First-principles data

polar orthorhombic (Pca21) Hf0.5Zr0.5O2 with Ge on 6.25% of the cation sites and Ce on 6.25% of the cation sites, stress-free, one quasi-random Hf14Zr14Ge2Ce2O64 cell / r2SCAN+rVV10 / mean Z* of Ge 4.40 e / mean Z* of Hf 5.27 e / mean Z* of Zr 5.34 e / mean Z* of Ce 5.55 e / mean Z* of O -2.63 e